Calculated properties

Within HSE, Ti3Ir2NiIn2Al (Amm2, orthorhombic) (remark: doubtful: it includes the strain energy of another functional's geometry) is found to have a formation energy of -0.7 eV per atom.
MgSiO3 (Cm) was studied in GGA-PBEsol, where its formation energy equals -2.6 eV per atom. When MgSiO3 (enstatite, Pbca) is measured, the formation enthalpy is -1545.6 kJ/mol (298.15 K).
Within GGA-PBEsol, Mg5La4Y (P4/mmm, tetragonal) is found to have a formation energy of -0.1 eV per atom.
Sr3Hg2SnGe (C2/c) was studied in PET-MAD-S 1.6 (machine-learned potential), where its formation energy equals -0.6 eV per atom.
Within GGA-PBEsol, Ta2Ru3 (I4/mmm, tetragonal) is found to have a formation energy of -0.2 eV per atom.
Within GGA-PBEsol, Ba5Sr4 (I4/mmm, tetragonal) is found to have a formation energy of 0.0 eV per atom.
Within MACE-MPA-0+D3(BJ) (machine-learned potential), Ba2GeO2S2 (P2_1/m, monoclinic) is found to have a formation energy of -2.1 eV per atom.
Within PET-OMat-S (machine-learned potential), ZnHfN2 (P3m1, trigonal) is found to have a formation energy of -1.1 eV per atom.
BaMn2Bi2 (P2_1/m, monoclinic) was studied in HSE (remark: not the ground state; doubtful: it relaxed to a cell whose proportions differ from the given one's by over 8%), where its formation energy equals -0.5 eV per atom.
Ti5In (P-62m, hexagonal) was studied in BEEF-vdW (remark: doubtful: it includes the strain energy of another functional's geometry), where its formation energy equals 0.0 eV per atom.
Within r2SCAN+SOC, Hf2Nb3C2N3 (C2/m, monoclinic) (remark: doubtful: it includes the strain energy of another functional's geometry) is found to have a formation energy of -1.2 eV per atom.
Sr3CaZn2 (P4/mmm) was studied in optB88-vdW, where its formation energy equals -0.2 eV per atom.
Within HSE, Cs4Cu3AgO4 (Fmm2) is found to have a formation energy of -0.9 eV per atom.
Cs4RuO4 (C2/m) was studied in GGA-PBEsol, where its formation energy equals -1.2 eV per atom.
PbCd3S4 (Cm) was studied in N12 (remark: doubtful: it includes the strain energy of another functional's geometry), where its formation energy equals -0.4 eV per atom.
ScNb2B4 (Immm, orthorhombic) was studied in GGA-PBEsol, where its formation energy equals -0.9 eV per atom.
Within GGA-PBEsol, Sc2AlN3 (P2_1/m, monoclinic) is found to have a formation energy of -1.8 eV per atom.
Within r²SCAN, Sn4Ge3Si3 (Imm2, orthorhombic) is found to have a formation energy of 0.1 eV per atom.
WPt5 (R32, rhombohedral) was studied in GGA-PBEsol, where its formation energy equals -0.2 eV per atom.
Within HSE, a two-dimensional structure of Sn2PtSe6 (R-3, rhombohedral) (1 layer) (remark: doubtful: it includes the strain energy of another functional's geometry) is found to have a formation energy of -0.5 eV per atom.
Within GGA-PBEsol, AgBi2Se3Cl (P21/m) is found to have a formation energy of -0.4 eV per atom.
Al2GaB3N6 (P31m) was studied in LDA (remark: doubtful: it includes the strain energy of another functional's geometry), where its formation energy equals -1.1 eV per atom.
A two-dimensional structure of InSbTe3 (P2/m, monoclinic) (1 layer) was studied in rev-vdW-DF2, where its formation energy equals -0.1 eV per atom.
YAlGeO5 (Pbam, orthorhombic) was studied in MACE-MPA-0 (machine-learned potential), where its formation energy equals -2.9 eV per atom.